Crystal; Symmetry; System; Theory; Remark; Result
α-quartz SiO2; P3221; As on the Si site paired with Ge on the Si site, charge 0, spin 1/2, about C1 symmetry, nucleus: O with 1 Si at 1.63 Å and 1 As at 1.81 Å, 1.81 Å from the atom with the most spin; PBEsol on HSE06 geometries; this charge is never the stable one; "isotropic ¹⁷O HFCC -93.2 MHz; b(¹⁷O) in A∥ = a + 2b -40.5 MHz; CQ(¹⁷O) -5.71 MHz; N↑ − N↓ in the atom's Voronoi cell 0.239 electrons"
m-HfO2; -; Ti on the Hf site, charge +1, spin 1/2, about C1 symmetry, nucleus: O with 1 Ti at 1.88 Å and 2 Hf at 2.16 to 2.21 Å, 2.6 Å from the atom with the most spin; r²SCAN on HSE06 geometries; in a test radical the isotropic part was over 25% off the all-electron value; "isotropic ¹⁷O HFCC -17.9 MHz; b(¹⁷O) in A∥ = a + 2b -16.7 MHz"